Calculated properties

When Sr2VO4Cl (Pbcm) is calculated with DFT (r2SCAN), the rms displacement along one axis at 298 K (Sr) is 0.092 Å, the rms displacement along one axis at 298 K (V) is 0.075 Å, the rms displacement along one axis at 298 K (O) is 0.100 Å and the rms displacement along one axis at 298 K (Cl) is 0.140 Å.
When BiPtSbO6 (P-31c) is calculated with DFT (r2SCAN), the rms displacement along one axis at 298 K (Bi) is 0.075 Å, the rms displacement along one axis at 298 K (Pt) is 0.058 Å, the rms displacement along one axis at 298 K (Sb) is 0.062 Å and the rms displacement along one axis at 298 K (O) is 0.085 Å.
When beta′-AgZn (Pm$\bar{3}$m, #221) is calculated with DFT (r2SCAN), the rms displacement along one axis at 298 K (Ag) is 0.124 Å and the rms displacement along one axis at 298 K (Zn) is 0.128 Å.
When CuAl (Pmma, #51) is calculated with DFT (r2SCAN), the rms displacement along one axis at 298 K (Cu) is 0.086 Å and the rms displacement along one axis at 298 K (Al) is 0.080 Å.
When RbInS$_{2}$ (I4/mcm, #140) is calculated with r²SCAN+rVV10, the rms displacement along one axis at 298 K (Rb) is 0.138 Å, the rms displacement along one axis at 298 K (In) is 0.121 Å and the rms displacement along one axis at 298 K (S) is 0.122 Å.
When RbZn(HSeO3)2Cl (P2/c) is calculated with DFT (r2SCAN), the rms displacement along one axis at 298 K (Rb) is 0.149 Å, the rms displacement along one axis at 298 K (Zn) is 0.127 Å, the rms displacement along one axis at 298 K (H) is 0.183 Å, the rms displacement along one axis at 298 K (Se) is 0.125 Å, the rms displacement along one axis at 298 K (Cl) is 0.164 Å and the rms displacement along one axis at 298 K (O) is 0.145 Å.
We ran DFT (r2SCAN) on Ca(SCN)$_{2}$ (calcium thiocyanate) (C2/c, #15) and found that its rms displacement along one axis at 298 K (Ca) is 0.118 Å, its rms displacement along one axis at 298 K (C) is 0.117 Å, its rms displacement along one axis at 298 K (N) is 0.131 Å and its rms displacement along one axis at 298 K (S) is 0.142 Å.
We ran r²SCAN+rVV10 on Hg$_{3}$CdTe$_{4}$ (Pmn2$_{1}$, #31) and found that its rms displacement along one axis at 298 K (Hg) is 0.223 Å, its rms displacement along one axis at 298 K (Cd) is 0.181 Å and its rms displacement along one axis at 298 K (Te) is 0.163 Å.
When Sn$_{5}$O$_{2}$(PO$_{4}$)$_{2}$ (P$\bar{1}$, #2) is calculated with DFT (r2SCAN), the rms displacement along one axis at 298 K (Sn) is 0.134 Å, the rms displacement along one axis at 298 K (P) is 0.121 Å and the rms displacement along one axis at 298 K (O) is 0.143 Å.
We ran r²SCAN+U on ScGeMoO$_{6}$ (P4$_{2}$nm, #102) and found that its rms displacement along one axis at 298 K (Sc) is 0.065 Å, its rms displacement along one axis at 298 K (Ge) is 0.057 Å, its rms displacement along one axis at 298 K (Mo) is 0.053 Å and its rms displacement along one axis at 298 K (O) is 0.070 Å.
When C$_{4}$H$_{4}$BrN$_{2}$NaO$_{3}$ (C2/c, #15) is calculated with r²SCAN+rVV10, the rms displacement along one axis at 298 K (Na) is 0.141 Å, the rms displacement along one axis at 298 K (C) is 0.135 Å, the rms displacement along one axis at 298 K (O) is 0.162 Å, the rms displacement along one axis at 298 K (N) is 0.144 Å, the rms displacement along one axis at 298 K (H) is 0.203 Å and the rms displacement along one axis at 298 K (Br) is 0.145 Å.
When CaNiSi$_{2}$ (Cmcm, #63) is calculated with DFT (r2SCAN), the rms displacement along one axis at 298 K (Ca) is 0.081 Å, the rms displacement along one axis at 298 K (Ni) is 0.079 Å and the rms displacement along one axis at 298 K (Si) is 0.082 Å.
When Ba$_{2}$FeScO$_{5}$ (P2$_{1}$/m, #11) is calculated with r²SCAN+U, the rms displacement along one axis at 298 K (Ba) is 0.086 Å, the rms displacement along one axis at 298 K (Fe) is 0.067 Å, the rms displacement along one axis at 298 K (Sc) is 0.071 Å and the rms displacement along one axis at 298 K (O) is 0.100 Å.
When Al$_{2}$SnO$_{4}$ (Ama2, #40) is calculated with DFT (r2SCAN), the rms displacement along one axis at 298 K (Al) is 0.079 Å, the rms displacement along one axis at 298 K (Sn) is 0.092 Å and the rms displacement along one axis at 298 K (O) is 0.099 Å.
When BN (F-43m) is calculated with DFT (r2SCAN), the rms displacement along one axis at 298 K (B) is 0.048 Å and the rms displacement along one axis at 298 K (N) is 0.044 Å.
We ran DFT (r2SCAN) on CaY$_{4}$Si$_{3}$O$_{13}$ (P6$_{3}$, #173) and found that its rms displacement along one axis at 298 K (Ca) is 0.089 Å, its rms displacement along one axis at 298 K (Y) is 0.071 Å, its rms displacement along one axis at 298 K (Si) is 0.064 Å and its rms displacement along one axis at 298 K (O) is 0.093 Å.